Within PBE bands matched to HSE06, with golden-rule ionisation and PBE phonon scattering in an energy-diffusion equation, an AlGaAs2 region 1.22 µm thick with a doping level of 1 × 10¹⁵ cm⁻³ is found to have an electric field for a hole ionisation coefficient of 10⁴ cm⁻¹ of 0.412 MV/cm.